monoclinic InGa3Al8As12 (space group #8) by r²SCAN → mass density 4.281 g/cm^3, average nearest-neighbour interatomic distance 2.459 Å, unit-cell edge length a 13.39 Å, cell length b 12.12 Å, cell length c 6.986 Å, ∠(a, c) of the conventional cell 100.1 deg
tetragonal SrPt2ZnIn (space group #119), neutral In_Sr defect, calculated in a cell of 25 atoms by GGA-PBEsol → density of electronic states g(E) within roughly 0.4 eV on either side of the Fermi level 0.418 states/eV per atom
monoclinic ordered MoS0.5Te1.5 (space group #12), sheet, thickness of 4 layers by rVV10 → CBM depth below vacuum 3.98 eV
tetragonal Ba9In4(101) surface (space group #87), 5.4 Å thick layer by LDA → density of electronic states g(E) within roughly 0.2 eV on either side of the Fermi level 0.764 states/eV per atom
tetragonal Mg2Pt(101) surface (space group #140), 10.5 Å thick layer by rMS-RPBEl (remark: doubtful: it includes the strain energy of another functional's geometry) → surface formation energy 1.21 J m-2
YAsO (space group Cm), S substituting for O, 1 in 10 by r²SCAN → density of electronic states g(E) within roughly 0.4 eV on either side of the Fermi level 0.141 states/eV per atom
Mn2Fe3PtNi2 (space group Pm), neutral Fe-on-Pt antisite, 32-atom cell, from the pure elements by r²SCAN → ΔE_f 1.26 eV
monoclinic ScAgTe2 (space group #10), neutral V_Te defect (site 2 of 2), 32-atom supercell, referenced to the pure elements by WC (remark: doubtful: it includes the strain energy of another functional's geometry) → ΔE_f 1.65 eV
SrPdPt2O6 (space group Cmmm), Cu substituting for Pd, 1 in 4 by r²SCAN → substitution energy -0.03 eV
monoclinic ordered Mg0.5Zn0.5Se (space group #8) by LDA → computed E_gap 1.67 eV
orthorhombic Ni3Cu (space group #25) by r2SCAN+rVV10 → density of electronic states g(E) within roughly 0.4 eV on either side of the Fermi level 1.095 states/eV per atom, spin polarization P close to the Fermi level -69.96 %, largest local spin magnetic moment μ_spin 0.726 μB
monoclinic MnRhCl6 (space group #5), sheet, 1 ML by r²SCAN → CBM depth below vacuum 6.46 eV
rhombohedral Y2Pd4Sn(10-11) surface (space group #166), 3.9 Å thick layer by TM → density of electronic states g(E) within roughly 0.2 eV on either side of the Fermi level 0.563 states/eV per atom
tetragonal ScZr5Ru4 (space group #123), Ta_Zr defect (site 3 of 3), 1 out of 20 by OFR2 (remark: doubtful: it includes the strain energy of another functional's geometry) → substitution energy 0.65 eV
orthorhombic HfBi3 (space group #63) by HISS → V/N 27.5 A^3/atom
tetragonal Mg2RhAu(110) surface (space group #123), 6.9 Å thick layer by r2SCAN+D3(BJ)-ATM → work function Φ 4.25 eV
trigonal Ag2Cu (space group #164), Au_Ag defect (site 2 of 3), 1 out of 24 by HSE → substitution energy -0.19 eV
monoclinic In2Al5P3Sb4 (space group #8), neutral V_Sb defect (site 2 of 4), calculated in a cell of 42 atoms by GGA-PBEsol → computed highest occupied to lowest unoccupied eigenvalue gap 0.000 eV
stannite Cu2HgSnSe4 (space group #121), I_Se defect, 1 out of 16 by r²SCAN → unit-cell edge length a 5.906 Å, cell length c 11.62 Å, mean dopant–neighbour distance over the 4 closest atoms 2.878 Å, ΔV/V (per-atom volumes) 2.602 %
langasite-type Ba3Ga3Si2NbO14, K_Ba defect, 1 out of 6 by r²SCAN → unit-cell edge length a 8.566 Å, cell length c 5.188 Å, mean dopant–neighbour distance over the 8 closest atoms 2.898 Å, ΔV/V (per-atom volumes) 0.594 %
orthorhombic Hf3Co4Si4 (space group #71), neutral Si_Co defect, calculated in a cell of 33 atoms by GGA-PBEsol → density of electronic states g(E) within roughly 0.4 eV on either side of the Fermi level 0.545 states/eV per atom
triclinic SbGaTe3 (space group #2), neutral Ga_Te defect (site 3 of 3), calculated in a cell of 30 atoms by HSE06+D3(BJ) → computed widest band gap in the vicinity of the Fermi level 0.641 eV, computed highest occupied to lowest unoccupied eigenvalue gap 0.000 eV
monoclinic In3Ga2PAs4(010) surface (space group #8), 8.3 Å thick layer by r2SCAN+rVV10 → ionisation energy 5.26 eV
chalcopyrite CdSiAs2 (space group I-42d), Ge substituting for As, 1 in 16 by r²SCAN → substitution energy 1.34 eV